Crystal  Space group  Theory  Result
AgCrUS4  Imma  r²SCAN  Cr–S nearest-neighbor distance 2.46 Å; Ag–S nearest-neighbor distance 2.55 Å; U–S nearest-neighbor distance 2.68 Å
Al2Se2BrCl  Cm  r2SCAN+rVV10  volume per atom 27.1 Å³ per atom
monoclinic Ca2Ge3O8  No. 12  r²SCAN  volume per atom 11.6 Å³ per atom
Ca2Pd3Sb2  C2/m  r²SCAN  volume per atom 21.8 Å³ per atom
rhombohedral Ba12Sr6Ca  No. 148  r²SCAN  ΔEf 0.03 eV atom⁻¹
CaCuSn4  Cmcm  r²SCAN  plasma energy 5.78 eV; rms Fermi velocity ⟨v_F²⟩^(1/2) 9.02 ×10⁵ m/s; product of electrical resistivity ρ and carrier mean free path λ 14.1 ×10⁻¹⁶ Ω m²; ħω_p,min 3.14 eV; max. plasma freq. 7.50 eV; ρλ product along the best axis 8.88 ×10⁻¹⁶ Ω m²
CsSeO2F  P21/m  r2SCAN+rVV10  electron density-of-states effective mass 4.0 m₀; 300 K effective density of conduction-band states NC 2e+20 cm^-3; splitting between the lowest and second-lowest conduction bands 0.08 eV; effective mass of holes 4.7 m₀; m*_DOS,h 4.5 m₀; effective density of states at the valence band edge at 300 K 2.4e+20 cm^-3
monoclinic MnSnF4  No. 5  r2SCAN+U+rVV10  unsigned on-site spin magnetic moment (Mn, w/ SOC) 4.22 Bohr magnetons